Simulation summary

HSE06 run on O vacancy near the interface of monoclinic-phase HfO2(001) on an amorphous SiO2 layer, 3.4 Å into the amorphous SiO2 from interface 1, at a site bonded to 2 Si (remark: one site in one model; one charge is only metastable; this method missed its lab check) finished: trap energy above the monoclinic HfO2 valence band, 0/-1 transition = 5.93 eV, depth of the 0/-1 charge transition level (CTL) below the CB edge of monoclinic HfO2 = -0.24 eV, 0/-1 trap level above the valence band edge of amorphous SiO2 = 6.47 eV, thermodynamic transition level (0/-1), energy below the conduction band minimum of amorphous SiO2 = 1.00 eV, trap energy above the monoclinic HfO2 valence band, 0/-2 transition = 5.84 eV, depth of the 0/-2 charge transition level (CTL) below the CB edge of monoclinic HfO2 = -0.16 eV
HSE06 on r2SCAN geometries run on reduced-density amorphous InGaZnO4 (ρ = 5.53 g cm⁻³), metal with the most spin at interstitial H (charge 0; with a neutral H atom or a hole on O) (remark: a learned potential made the glass; the isotropic part lacks core polarization; such forms are almost never the stable ones; most sites ionize in HSE06) finished: isotropic ⁶⁷Zn hyperfine coupling (mean over 9 sites where that is Zn) = -49.0 MHz, isotropic ⁶⁷Zn hyperfine coupling (lowest of 9 sites where that is Zn) = -70.0 MHz, isotropic ⁶⁷Zn hyperfine coupling (highest of 9 sites where that is Zn) = -10.0 MHz, scatter (1σ) of the isotropic ⁶⁷Zn hyperfine coupling (over 9 sites where that is Zn) = 20 MHz
r2SCAN+rVV10 run on O vacancy near the interface of HfO2/SiO2 on Si(001), 2.1 Å into the amorphous SiO2 from interface 3, the second interface of SiO2 with HfO2, total charge 0, reaction: Si-Si + H2 → Si-H + H-Si (remark: one path at one site in one model; not checked against measurements) finished: EIS relative to neutral site + H2(g) = -0.28 eV, relative energy of the transition state (zero: separated neutral site and H2 gas molecule) = 1.27 eV, EFS − E(site⁰) − E(H2, gas) = -2.09 eV
rev-vdW-DF2//r2SCAN+rVV10 run on noncrystalline SiO2 surface with 4.1 OH per 100 Å², etch step (*O)SiCl3 + HCl(g) + H2O(g) → *OH + H2O(g) + SiCl4(g) (HCl breaking the last Si-O back bond, with H2O as the proton's relay; once the site has reacted with 2 HCl), at the Si that starts bonded to O at 1.61, Cl at 2.01, Cl at 2.03 and Cl at 2.04 Å, whose 1.61 Å bond breaks, 1.45 nm² cell (remark: r2SCAN+rVV10 missed its lab check on barriers; a proton is already shared or passed in the adsorbed state; one patch of a glass that a learned potential made; one site of one small amorphous model; the surface is metastable, as it has a lower form) finished: ΔE‡ relative to the adsorbed reactants = 1.23 eV, overall energy barrier (largest increase from any state to a subsequent one, including desorption) = 1.29 eV
RPBE//rev-vdW-DF2 run on step with initial state cyclo[C(C(CH3)2)CHCHC(CH2)CHCH]* and final state cyclo[C(C(CH2)(CH3))CHCHC(CH2)CHCH]* + H* on Ru (0001) (remark: not checked against measurements) finished: ΔE of reaction with adsorbates at infinite separation = -0.31 eV
r2SCAN ΔSCF on r2SCAN+rVV10 geometries run on bare Mo(110) surface, C atom (in C2H5; bonded to 2 H and C, and to 3 Mo of the surface) of reacted AlEt3 (split into C4H10Al (on Mo) and C2H5 (on Mo)), coverage 0.89 per nm² (remark: not checked against measurements; other products may be lower) finished: core-level C 1s binding-energy shift (relative to C bonded to 2 H, C and Al in gaseous AlEt3, after adding the adsorbate-free surface's work function) = 0.00 eV, initial-state part of the C 1s shift (relative to C bonded to 2 H, C and Al in gaseous AlEt3, after adding the adsorbate-free surface's work function) = 3.14 eV, final-state (screening) part of the C 1s shift (relative to C bonded to 2 H, C and Al in gaseous AlEt3, after adding the adsorbate-free surface's work function) = -3.14 eV
r2SCAN+rVV10 run on Si(100)-(2×1) with two H per dimer, one on each dimer atom, reaction MoO2Cl2 → MoOCl2* + O*, 1.18 nm² cell (remark: this method missed its lab check on barriers; a spin crossing wasn't calculated; a structure isn't fully relaxed; the path was followed in a higher electronic state) finished: ΔE‡ relative to the separated reactants = 0.69 eV
BEEF-vdW on rev-vdW-DF2 geometries run on clean copper (111) surface, ordered monolayer of the thiol C11H24S (R-SH → RS* + ½ H2, R = undecyl) (remark: this kind of calculation missed its lab check; without the metal adatoms that real thiolates bind) finished: grafting density giving the lowest per-molecule energy (of 3.64, 4.55 and 5.21) = 4.55 molecules/nm²
PBEsol on r2SCAN+rVV10 geometries run on Pca2_1 ZrO2 (001) slab in vacuum (2 cation layers), polar axis c, with 2 H2O taken up on each face per 27 Å² cell, faces named by its polarization as cut (remark: not checked against measurements; the film left that phase as it relaxed, and what it became depends on the search; sensitive to the arrangement of H) finished: vacuum-level shift on going from the negatively to the positively polarised face = 0.00 eV
CCSD(T)//ωB97X-D3(BJ) run on gas-phase dissociative electron attachment e⁻ + SnMe(SiH3) → Sn(SiH3) + CH3⁻ (remark: not checked against measurements) finished: reaction threshold energy from thermochemistry at 0 K = 2.22 eV
r2SCAN on HSE06 geometries run on monoclinic HfO2, W interstitial, charge +3, spin 1/2, about C1 symmetry, nucleus: O with 3 Hf at 2.12 to 2.40 Å and 1 W at 2.13 Å, 2.13 Å from the atom with the most spin (remark: in a test radical the isotropic part was over 25% off the all-electron value) finished: a_iso(¹⁷O) = -4.33 MHz, anisotropic ¹⁷O hyperfine coupling constant b (A∥ = a + 2b) = -4.04 MHz
PBEsol run on perovskite BaTiO3 with 6 Ba replaced by Ca in a supercell of 8 formula units, one quasi-random cell, stress-free, space group P42mc, pseudocubic axes a ≤ b ≤ c (remark: not checked against measurements; the perovskite cell's tilts and polarity may come from its cation order) finished: mean octahedron–anion–octahedron bond angle = 158.6 °